First-principles data

Zn2SnGeO6 in R3, no. 146, +2.4% biaxial strain in (0001), no Poisson relaxation by PBE+rVV10L => calculated energy gap 1.71 eV
SnTeO4 in Cmmm by DFT (PBE) => enthalpy of formation -1.19 eV per atom